Q: What does DFT-r2SCAN give for Lu<sub>3</sub>O<sub>4</sub>Cl [Cmcm, no. 63]?
A: The V/N is 16.1 Å3/atom.

Task: estimate the DFT-HSE06 result for NaSbTeO6 [P21].
Answer: calculated E<sub>g</sub> (direct) 2.76 eV

Q: What does DFT-HSE06 give for Li<sub>4</sub>(PO<sub>4</sub>)F [Cc, no. 9]?
A: The calculated band gap is 8.12 eV.

Task: estimate the DFT-r2SCAN result for Bi<sub>2</sub>Si<sub>2</sub>O<sub>7</sub> [P-1, no. 2].
Answer: theoretical density 6.07 g/cm3, energy above the lowest-energy combination of other phases 56 meV atom⁻¹ and cohesive energy E<sub>c</sub> 5.31 eV/atom